First-principles data

Q: What does r²SCAN give for CuAu-ordered InAlAs2 (P-4m2)?
A: The bulk modulus is 66 GPa.

Task: estimate the r2SCAN+rVV10 result for cadmium antimonide (CdSb2) (I4_122).
Answer: lattice thermal conductivity along a at 300 K by the Boltzmann equation in r2SCAN 1.33 W/(m K), lattice thermal conductivity along b at 300 K by the Boltzmann equation in r2SCAN 1.33 W/(m K), lattice thermal conductivity along c at 300 K by the Boltzmann equation in r2SCAN 2.50 W/(m K), free path beyond which half of the heat is carried at 300 K by the Boltzmann equation in r2SCAN 43.8 nm, mean lattice thermal conductivity with one isotope of each element at 300 K by the Boltzmann equation in r2SCAN 1.73 W/(m K) and share of the heat-carrying phonons' scattering that is by four-phonon collisions at 300 K by the Boltzmann equation in r2SCAN 15.0 %

Task: estimate the r²SCAN result for barium chromium selenide (Ba3CrSe5) (P6_3/mcm).
Answer: formation energy -1.8 eV/atom

Task: estimate the r²SCAN result for manganese iron germanide (MnFe2Ge3) (Cmmm).
Answer: bulk modulus 108 GPa